r2SCAN with HSE06 band edges run on BeCdGe2P4 [I-4], C on P's site, in the growth that favours it most finished: formation energy with Fermi level at valence band top (charge 0) = 2.87 eV, formation energy with Fermi level at valence band top (charge -1) = 2.90 eV